Calculated properties

YbMnF5 in No. 15; r2SCAN+U shifted to the HSE06 gap; RI at 589 nm (along b) 1.58; refractive index along the c axis at 589 nm 1.83; refractive index at 589 nm normal to the bc plane 3.88
Ca3Mg2Al9 in No. 71; DFT-r2SCAN; n(Al 3p) per atom summed over filled states 2.6; normalized first moment of the occupied Al 3p projected density of states about EF -2.89 eV
La2Rh2Al in No. 64; DFT-r2SCAN; minimum Rh–Al interatomic distance 2.54 Å; minimum La–Rh interatomic distance 2.86 Å
Sr4AuGa3 in No. 25; DFT-r2SCAN; imaginary dielectric function ε2 (interband only) at 3 eV 5.7; imaginary dielectric function ε2 (interband only) at 5 eV 5.0